{"compound": "Ta5Nb4Pt", "system": "(110)-oriented film, around 9 Å thick, {110} surface in the parent cubic setting, substitutional Zr on the outermost Nb sites", "method": "HSE06 hybrid DFT", "work function [eV]": 4.38}
{"compound": "Rb2CdZn2O4(110) surface", "space_group": "#12", "system": "slab thickness = 9.8 Å", "method": "r2SCAN+D4", "remark": "doubtful: the reference from which the result counts may be unsound", "surface energy [J/m²]": 0.64}
{"compound": "Ba2Sr2Zn3F14", "space_group": "#143", "method": "DFT (PBEsol)", "theoretical band gap [eV]": 4.80}
{"compound": "Ba2ZnSn", "space_group": "Fm-3m", "system": "(110) surface, 5.8 Å film", "method": "DFT-LDA", "theoretical band gap [eV]": 0.00}
{"compound": "ordered MoAs0.75P0.25", "space_group": "#6", "system": "Sb at the As position (site 1 of 3), 1 of 12 replaced", "method": "HSE06 hybrid DFT", "density of states within about 0.4 eV of the Fermi level [states/eV per atom]": 0.411}
{"compound": "RbNaHgF6", "space_group": "#149", "method": "vdW-DF3-opt1", "remark": "doubtful: the cell's symmetry or starting geometry may have kept it from a lower structure", "density of states within about 0.2 eV of the Fermi level [states/eV per atom]": 1.217}
{"compound": "CsRbK2Cl4", "space_group": "#10", "method": "r2SCAN+D3(BJ)-ATM", "theoretical widest gap near the Fermi level [eV]": 5.606, "theoretical gap between filled and empty levels [eV]": 5.606}
{"compound": "AuGa", "system": "(10-10) film, about 10 Å thick, with In for the outermost Ga", "method": "HSEsol+SOC", "density of states within about 0.2 eV of the Fermi level [states/eV per atom]": 0.338}
{"compound": "YAu5", "space_group": "F-43m", "method": "HSE06 hybrid DFT", "remark": "doubtful: it includes the strain energy of another functional's geometry", "formation energy [eV per atom]": -0.46}
{"compound": "Pt2B", "space_group": "#194", "system": "Be at the Pt position, 1 of 16 replaced", "method": "r2SCAN meta-GGA", "substitution energy [eV]": -0.02}
{"compound": "ScCoSn4", "space_group": "Fmmm", "system": "Rh substituting for Co, 1 in 4", "method": "r2SCAN+rVV10", "density of states within about 0.4 eV of the Fermi level [states/eV per atom]": 0.464}
{"compound": "HfSnSi2O8", "space_group": "Cmmm", "system": "neutral Hf-on-Sn antisite, 48-atom cell", "method": "OFR2", "theoretical widest gap near the Fermi level [eV]": 2.617, "theoretical gap between filled and empty levels [eV]": 2.617}